Simulation summary

We ran DFT-HSE06 on BaSrSi (Pnma) and found that its theoretical widest gap near the Fermi level is 0.355 eV and its theoretical gap between filled and empty levels is 0.355 eV.
When the point defect Ta$_{Fe}^{0}$ in Ta$_{4}$FeCo (I422) (vs. pure elements, 24 atoms/cell) is calculated with DFT-PBEsol, the formation energy is 2.50 eV.
When a (101) film of TaAs2 (about 10 Å thick, with Ge for the outermost As) is calculated with DFT-r2SCAN, the work function is 4.71 eV.
When a neutral Sb-on-Sn antisite in Sn3Sb4 (P-43m) (28-atom cell, Sb-rich) is calculated with MACE-MPA-0 (machine-learned potential), the formation energy is 0.46 eV.
We ran DFT-PBEsol on the Nb$_{2}$CSi(11$\bar{2}$0) surface (P6$_{3}$/mmc) (8.0-Å-thick slab) and found that its work function is 4.00 eV.
When Bi substituting for Sn in Si2GeSn (Imm2) (1 in 8) is calculated with DFT-r2SCAN, the density of states within about 0.4 eV of the Fermi level is 0.167 states/eV per atom.
We ran MS-B86bl on SrCaMg4Ag8 (P4/mmm) and found that its density of states within about 0.4 eV of the Fermi level is 0.360 states/eV per atom and its energy of mixing from CaMg2Ag4 and SrMg2Ag4 in the I4/mmm structure is 1.541 meV/atom.
When the Y$_{3}$Ag$_{8}$(001) surface (C2/m) (10.9-Å-thick slab) is calculated with HISS, the theoretical band gap is 0.00 eV.
When the BaCu$_{2}$HfSe$_{4}$(001) surface (I222) (12.7-Å-thick slab) is calculated with DFT-HSE06, the theoretical smallest direct gap is 2.724 eV.
When Cu$_{3}$NiTe$_{4}$ (P$\bar{4}$3m) is calculated with AM05, the density of states within about 0.4 eV of the Fermi level is 0.677 states/eV per atom.
We ran DFT-r2SCAN on the (11-20) surface of SrNiCu2 (R3m) (8.2 Å film) and found that its work function is 3.35 eV.
When Cu2ZnSnSe4 (I-42m) is calculated with DFT-r2SCAN, the lattice constant a is 5.695 Å and the lattice constant c is 11.41 Å. Experiment gives it a = 5.688, c = 11.341 Å (stannite, 300 K).
When the ordered ZnSn$_{0.5}$Ge$_{0.5}$As$_{2}$(100) surface (I$\bar{4}$) (14.4-Å-thick slab) is calculated with DFT-HSE06, the theoretical smallest direct gap is 1.060 eV.
We ran DFT-r2SCAN on the C14 TiCr$_{2}$(10$\bar{1}$0) surface (P6$_{3}$/mmc) (12.5-Å-thick slab) and found that its theoretical band gap is 0.00 eV.
We ran DFT-r2SCAN on Ir substituting for Ru (next to 4 Co, 4 Nb and 4 Ru) in TaNbRu3Co3 (P-4m2) (8.33% Ir) and found that its lattice constant a is 3.767 Å, its lattice constant c is 7.451 Å, its mean distance from the doped site to its 12 nearest neighbours is 2.683 Å and its change in volume per atom is 0.103 %.
When the point defect Br$_{S}$ (site 2 of 3) in Ta$_{2}$PdS$_{6}$ (C2/m) (1 of 18 replaced) is calculated with r2SCAN+D3(BJ), the substitution energy is 0.39 eV.
When the point defect P$_{Hg}^{0}$ in AgHgPS$_{4}$ (Pc) (vs. pure elements, 28 atoms/cell) is calculated with DFT-PBEsol, the formation energy is 1.94 eV.
When the (100) surface of Sn3Ge2Si (I-4m2) (8.6 Å film, hydrogen-capped) is calculated with DFT-HSE06, the theoretical smallest direct gap is 1.502 eV.
We ran DFT-PBEsol on Ca$_{3}$Zn$_{2}$Ge$_{4}$ (C2/m) and found that its lowest optical phonon at the zone centre (negative if imaginary) is 44.20 cm⁻¹.
When VB$_{2}$F$_{8}$ (C2/m) is calculated with rVV10, the bulk modulus is 18 GPa.
When the point defect Te$_{Ca}$ in orthorhombic calcium metagermanate perovskite (1 of 8 replaced) is calculated with rev-vdW-DF2 (remark: doubtful: it includes the strain energy of another functional's geometry), the substitution energy is 8.22 eV.
When the (010) surface of BaLaAgS3 (P21/m) (6.4 Å film) is calculated with HISS+SOC, the electron affinity is 2.46 eV.
We ran DFT-r2SCAN on Zr$_{6}$N$_{6}$TeS$_{2}$ (P$\bar{3}$1m) and found that its electron effective mass is 0.42 m_e.
We ran DFT (LDA) on MgY$_{2}$Pd$_{3}$Al$_{4}$ (P$\bar{4}$m2) and found that its density of states within about 0.4 eV of the Fermi level is 0.601 states/eV per atom.